## formation of Ir(CH3C(O)CHC(CH2)O)(acac)* and H* from Ir(acac)2* on Ir(100), acac: acetylacetonate
harmonic transition-state theory on optB88-vdW//rev-vdW-DF2 results
remark: the same calculation in rev-vdW-DF2 missed its lab check on barriers; the barrier may be far too high, as the path may not begin at the reactant's lowest pose
log10 k_fwd (s⁻¹) at 200 °C: 2.1
log10 k_fwd (s⁻¹) at 300 °C: 3.7
log10 k_fwd (s⁻¹) at 400 °C: 4.8
log10 of the reverse rate constant in s⁻¹ at 300 °C, per site at unit coverages: -1.4